Within r²SCAN+SOC, electrons in As2O5 [P212121] is found to have a Seebeck coefficient at 900 K (doping 1e+18 per cm³) of -524 μV/K, a Seebeck coefficient at 900 K (doping 1e+19 per cm³) of -328 μV/K and a Seebeck coefficient at 900 K (doping 1e+20 per cm³) of -148 μV/K. Electrons in Zn2MoO4(SeO3) [P21] was studied in r²SCAN+SOC, where its Seebeck coefficient at 900 K (doping 1e+18 per cm³) equals -805 μV/K, its Seebeck coefficient at 900 K (doping 1e+19 per cm³) equals -607 μV/K, its Seebeck coefficient at 900 K (doping 1e+20 per cm³) equals -408 μV/K and its Seebeck coefficient at 900 K (doping 1e+21 per cm³) equals -209 μV/K. P-type conduction in pyrite-type N2Pd was studied in HSE06+SOC, where its Seebeck coefficient at 900 K (doping 1e+18 per cm³) equals 6 μV/K, its Seebeck coefficient at 900 K (doping 1e+19 per cm³) equals 12 μV/K, its Seebeck coefficient at 900 K (doping 1e+20 per cm³) equals 70 μV/K and its Seebeck coefficient at 900 K (doping 1e+21 per cm³) equals 166 μV/K. N-type conduction in monoclinic O3Sn2 [#12] was studied in HSE06+SOC, where its Seebeck coefficient at 900 K (doping 1e+18 per cm³) equals -574 μV/K, its Seebeck coefficient at 900 K (doping 1e+19 per cm³) equals -377 μV/K, its Seebeck coefficient at 900 K (doping 1e+20 per cm³) equals -195 μV/K and its Seebeck coefficient at 900 K (doping 1e+21 per cm³) equals -97 μV/K. Within r²SCAN+SOC, electrons in BiSiTe3 [P-31m] (remark: The undoped crystal's own electrons and holes change the coefficient by 10 μV/K or more up to 10¹⁸ per cm³ at 600 K and up to 10¹⁹ at 900 K, and the second set's often at heavier doping and lower temperature too. Those values hang on the gap, and on giving electrons and holes the same relaxation time. r2SCAN usually makes a gap too narrow. HSE06 gives these bands a gap of 0.34 eV) is found to have a Seebeck coefficient at 900 K (doping 1e+18 per cm³) of -82 μV/K, a Seebeck coefficient at 900 K (doping 1e+19 per cm³) of -190 μV/K, a Seebeck coefficient at 900 K (doping 1e+20 per cm³) of -159 μV/K and a Seebeck coefficient at 900 K (doping 1e+21 per cm³) of -83 μV/K. N-type conduction in rhombohedral CdIn4P4S [#160] was studied in r²SCAN+SOC, where its Seebeck coefficient at 900 K (doping 1e+18 per cm³) equals -345 μV/K, its Seebeck coefficient at 900 K (doping 1e+19 per cm³) equals -168 μV/K and its Seebeck coefficient at 900 K (doping 1e+20 per cm³) equals -65 μV/K. Within r²SCAN+SOC, electrons in YB4 [P4/mbm] (remark: The undoped crystal's own electrons and holes change the coefficient by 10 μV/K or more up to 10²¹ per cm³ at 300 K, up to 10²¹ at 600 K and up to 10²¹ at 900 K, and the second set's often at heavier doping and lower temperature too. Those values, of which some even have their sign reversed, hang on the overlap, and on giving electrons and holes the same relaxation time. r2SCAN can close a real gap. HSE06 gives these bands no gap) is found to have a Seebeck coefficient at 900 K (doping 1e+18 per cm³) of 2 μV/K, a Seebeck coefficient at 900 K (doping 1e+19 per cm³) of 2 μV/K, a Seebeck coefficient at 900 K (doping 1e+20 per cm³) of 1 μV/K and a Seebeck coefficient at 900 K (doping 1e+21 per cm³) of -8 μV/K. Within HSE06+SOC, p-type conduction in zinc-blende MgS is found to have a Seebeck coefficient at 900 K (doping 1e+18 per cm³) of 849 μV/K, a Seebeck coefficient at 900 K (doping 1e+19 per cm³) of 651 μV/K, a Seebeck coefficient at 900 K (doping 1e+20 per cm³) of 453 μV/K and a Seebeck coefficient at 900 K (doping 1e+21 per cm³) of 260 μV/K. P-type conduction in tetragonal O6Sr3Y2 [#139] was studied in r²SCAN+SOC, where its Seebeck coefficient at 900 K (doping 1e+18 per cm³) equals 743 μV/K, its Seebeck coefficient at 900 K (doping 1e+19 per cm³) equals 545 μV/K, its Seebeck coefficient at 900 K (doping 1e+20 per cm³) equals 351 μV/K and its Seebeck coefficient at 900 K (doping 1e+21 per cm³) equals 184 μV/K. P-type conduction in trigonal AlF9Y2 [#164] was studied in HSE06+SOC, where its Seebeck coefficient at 900 K (doping 1e+18 per cm³) equals 890 μV/K, its Seebeck coefficient at 900 K (doping 1e+19 per cm³) equals 691 μV/K, its Seebeck coefficient at 900 K (doping 1e+20 per cm³) equals 493 μV/K and its Seebeck coefficient at 900 K (doping 1e+21 per cm³) equals 294 μV/K. P-type conduction in monoclinic BeCdTe2 [#8] was studied in HSE06+SOC, where its Seebeck coefficient at 900 K (doping 1e+18 per cm³) equals 576 μV/K, its Seebeck coefficient at 900 K (doping 1e+19 per cm³) equals 380 μV/K, its Seebeck coefficient at 900 K (doping 1e+20 per cm³) equals 207 μV/K and its Seebeck coefficient at 900 K (doping 1e+21 per cm³) equals 85 μV/K. Within r²SCAN+SOC, p-type conduction in hexagonal AsBaCu [#187] (remark: The undoped crystal's own electrons and holes change the coefficient by 10 μV/K or more up to 10¹⁸ per cm³ at 300 K, up to 10¹⁹ at 600 K and up to 10²⁰ at 900 K, and the second set's often at heavier doping and lower temperature too. Those values hang on the gap, and on giving electrons and holes the same relaxation time. r2SCAN usually makes a gap too narrow. HSE06 gives these bands a gap of 0.55 eV) is found to have a Seebeck coefficient at 900 K (doping 1e+18 per cm³) of 86 μV/K, a Seebeck coefficient at 900 K (doping 1e+19 per cm³) of 91 μV/K, a Seebeck coefficient at 900 K (doping 1e+20 per cm³) of 124 μV/K and a Seebeck coefficient at 900 K (doping 1e+21 per cm³) of 74 μV/K. Within HSE06+SOC, holes in La3TaO7 [P-1] (remark: The holes are so heavy that they may hop rather than move in bands, which the calculation assumes) is found to have a Seebeck coefficient at 900 K (doping 1e+18 per cm³) of 848 μV/K, a Seebeck coefficient at 900 K (doping 1e+19 per cm³) of 650 μV/K, a Seebeck coefficient at 900 K (doping 1e+20 per cm³) of 452 μV/K and a Seebeck coefficient at 900 K (doping 1e+21 per cm³) of 253 μV/K. Within HSE06+SOC, holes in BaMgBiF [P4/nmm] is found to have a Seebeck coefficient at 900 K (doping 1e+18 per cm³) of 516 μV/K, a Seebeck coefficient at 900 K (doping 1e+19 per cm³) of 384 μV/K, a Seebeck coefficient at 900 K (doping 1e+20 per cm³) of 200 μV/K and a Seebeck coefficient at 900 K (doping 1e+21 per cm³) of 92 μV/K. Within r²SCAN+SOC, n-type conduction in monoclinic O2S3Sb2Sr2 [#12] is found to have a Seebeck coefficient at 900 K (doping 1e+18 per cm³) of -655 μV/K, a Seebeck coefficient at 900 K (doping 1e+19 per cm³) of -459 μV/K, a Seebeck coefficient at 900 K (doping 1e+20 per cm³) of -266 μV/K and a Seebeck coefficient at 900 K (doping 1e+21 per cm³) of -98 μV/K. Electrons in Cu3VTeS3 [R3m] was studied in r²SCAN+SOC (remark: The undoped crystal's own electrons and holes change the coefficient by 10 μV/K or more up to 10¹⁸ per cm³ at 600 K and up to 10¹⁹ at 900 K, and the second set's often at heavier doping and lower temperature too. Those values, of which some even have their sign reversed, hang on the gap, and on giving electrons and holes the same relaxation time. r2SCAN usually makes a gap too narrow. HSE06 gives these bands a gap of 1.56 eV), where its Seebeck coefficient at 900 K (doping 1e+18 per cm³) equals 285 μV/K, its Seebeck coefficient at 900 K (doping 1e+19 per cm³) equals -455 μV/K, its Seebeck coefficient at 900 K (doping 1e+20 per cm³) equals -433 μV/K and its Seebeck coefficient at 900 K (doping 1e+21 per cm³) equals -242 μV/K. Within DFT-HSE06, p-type conduction in rhombohedral ErLiS2 [#166] is found to have a Seebeck coefficient at 900 K (doping 1e+18 per cm³) of 717 μV/K, a Seebeck coefficient at 900 K (doping 1e+19 per cm³) of 519 μV/K, a Seebeck coefficient at 900 K (doping 1e+20 per cm³) of 323 μV/K and a Seebeck coefficient at 900 K (doping 1e+21 per cm³) of 152 μV/K. Within r²SCAN+SOC, n-type conduction in orthorhombic ordered BaSe0.25S0.75 [#65] is found to have a Seebeck coefficient at 900 K (doping 1e+18 per cm³) of -645 μV/K, a Seebeck coefficient at 900 K (doping 1e+19 per cm³) of -447 μV/K, a Seebeck coefficient at 900 K (doping 1e+20 per cm³) of -254 μV/K and a Seebeck coefficient at 900 K (doping 1e+21 per cm³) of -94 μV/K. Within r²SCAN+SOC, n-type conduction in orthorhombic F11LaZr2 [#72] is found to have a Seebeck coefficient at 900 K (doping 1e+18 per cm³) of -776 μV/K, a Seebeck coefficient at 900 K (doping 1e+19 per cm³) of -577 μV/K, a Seebeck coefficient at 900 K (doping 1e+20 per cm³) of -379 μV/K and a Seebeck coefficient at 900 K (doping 1e+21 per cm³) of -179 μV/K. N-type conduction in tetragonal AgCu2NbSe4 [#111] was studied in r²SCAN+SOC, where its Seebeck coefficient at 900 K (doping 1e+18 per cm³) equals -705 μV/K, its Seebeck coefficient at 900 K (doping 1e+19 per cm³) equals -510 μV/K, its Seebeck coefficient at 900 K (doping 1e+20 per cm³) equals -316 μV/K and its Seebeck coefficient at 900 K (doping 1e+21 per cm³) equals -143 μV/K. Within HSE06+SOC, n-type conduction in cubic CdO [#225] is found to have a Seebeck coefficient at 900 K (doping 1e+18 per cm³) of -346 μV/K, a Seebeck coefficient at 900 K (doping 1e+19 per cm³) of -218 μV/K and a Seebeck coefficient at 900 K (doping 1e+20 per cm³) of -75 μV/K. Within r²SCAN+SOC, n-type conduction in rhombohedral Mo2O8PbTl2 [#166] is found to have a Seebeck coefficient at 900 K (doping 1e+18 per cm³) of -708 μV/K, a Seebeck coefficient at 900 K (doping 1e+19 per cm³) of -509 μV/K, a Seebeck coefficient at 900 K (doping 1e+20 per cm³) of -311 μV/K and a Seebeck coefficient at 900 K (doping 1e+21 per cm³) of -116 μV/K. P-type conduction in tetragonal Cu2MgSnTe4 [#82] was studied in HSE06+SOC, where its Seebeck coefficient at 900 K (doping 1e+18 per cm³) equals 20 μV/K, its Seebeck coefficient at 900 K (doping 1e+19 per cm³) equals 350 μV/K, its Seebeck coefficient at 900 K (doping 1e+20 per cm³) equals 224 μV/K and its Seebeck coefficient at 900 K (doping 1e+21 per cm³) equals 89 μV/K. P-type conduction in tetragonal O6SrTa2 [#123] was studied in HSE06+SOC, where its Seebeck coefficient at 900 K (doping 1e+18 per cm³) equals 822 μV/K, its Seebeck coefficient at 900 K (doping 1e+19 per cm³) equals 623 μV/K, its Seebeck coefficient at 900 K (doping 1e+20 per cm³) equals 425 μV/K and its Seebeck coefficient at 900 K (doping 1e+21 per cm³) equals 229 μV/K.